Calculated properties

Task: estimate the r2SCAN result for the sodium platinum copper hydride Na2PtCuH6 [Fm-3m, #225].
Answer: formation energy from the elements -0.27 eV atom⁻¹

Q: What does r²SCAN+rVV10 give for NaPbOCl [P4/nmm, #129]?
A: The formation energy from the elements is -1.62 eV atom⁻¹.

Q: What does r²SCAN+rVV10 give for the cesium calcium hydride Cs2CaH4 [I4/mmm, #139]?
A: The formation energy from the elements is -0.48 eV atom⁻¹.

Task: estimate the r2SCAN result for ReAl3 [Immm].
Answer: formation energy from the elements -0.21 eV atom⁻¹

Task: estimate the r²SCAN+rVV10 result for the sodium silver tin telluride NaAgSn2Te3 [R3m, #160].
Answer: formation energy from the elements -0.36 eV atom⁻¹

Q: What does r2SCAN give for BaCa3Zr4O12 [R-3]?
A: The formation energy from the elements is -3.57 eV atom⁻¹.

Q: What does r²SCAN+rVV10 give for the sodium thorium nitride NaTh2N3 [Immm, #71]?
A: The formation energy from the elements is -1.54 eV atom⁻¹.

Task: estimate the r²SCAN+rVV10 result for anatase-type tin dioxide [I4_1/amd, #141].
Answer: formation energy from the elements -1.85 eV atom⁻¹
Experimentally, SnO2 (tetragonal, P42/mnm) has a formation enthalpy of -580.7 kJ/mol, or -2.006 eV/atom (298 K).

Q: What does r2SCAN give for the Ti-V-Re-Al compound Ti2VRe6Al3 [Immm, #71]?
A: The formation energy from the elements is -0.25 eV atom⁻¹.

Q: What does r²SCAN+rVV10 give for the mercury aluminum sulfide HgAlS2 [P-1, #2]?
A: The formation energy from the elements is -0.84 eV atom⁻¹.

Task: estimate the r²SCAN+rVV10 result for the rubidium chromium selenide Rb2CrSe2 [Immm, #71].
Answer: formation energy from the elements -1.10 eV atom⁻¹

Q: What does r²SCAN+rVV10 give for the mercury indium selenide Hg3In2Se6 [R3, #146]?
A: The formation energy from the elements is -0.44 eV atom⁻¹.

Q: What does r²SCAN+D4 give for VO2(OH) (metavanadic acid) [Cc, #9]?
A: The formation energy from the elements is -2.03 eV atom⁻¹.

Q: What does r²SCAN+rVV10 give for cubic CsGeBr3 [Pm-3m]?
A: The formation energy from the elements is -1.23 eV atom⁻¹.

Task: estimate the r²SCAN+D4 result for the lutetium bismuth sulfide LuBiS3 [R3c, #161].
Answer: formation energy from the elements -1.37 eV atom⁻¹

Q: What does PBEsol give for the sodium calcium nitride NaCa3N [P3m1, #156]?
A: The formation energy from the elements is -0.46 eV atom⁻¹.

Q: What does r2SCAN give for the Ta-Au compound TaAu2 [I4/mmm, #139]?
A: The formation energy from the elements is -0.08 eV atom⁻¹.

Task: estimate the PBEsol result for BaAuTl3 [I4mm].
Answer: formation energy from the elements -0.35 eV atom⁻¹

Task: estimate the r2SCAN result for Li12Zn3Al3Sn2 [R3m].
Answer: formation energy from the elements -0.29 eV atom⁻¹

Task: estimate the r2SCAN result for the copper sulfide Cu3S8 [R-3, #148].
Answer: formation energy from the elements -0.07 eV atom⁻¹

Q: What does r2SCAN give for the yttrium beryllium zinc silicide Y2BeZn2Si [P3m1, #156]?
A: The formation energy from the elements is -0.45 eV atom⁻¹.

Q: What does r2SCAN give for CdZnGe2O6 [R-3]?
A: The formation energy from the elements is -1.69 eV atom⁻¹.

Task: estimate the r²SCAN+rVV10 result for matlockite-type barium fluorobromide [P4/nmm, #129].
Answer: formation energy from the elements -3.48 eV atom⁻¹

Task: estimate the HSE06 result for the radium lutetium tantalum oxide Ra2LuTaO6 [Fm-3m, #225].
Answer: formation energy from the elements -3.21 eV atom⁻¹